formula; case; theory; remark; E_seg(9→4), inter-row site, negative = favourable [eV]
clean 2×1-reconstructed diamond(001); neutral Al atom on C's site, 1.01 nm² cell; HSE06-D3(BJ)//r2SCAN+rVV10; "r2SCAN+rVV10 missed its lab check; a structure isn't fully relaxed; its electronic state is in doubt"; -1.97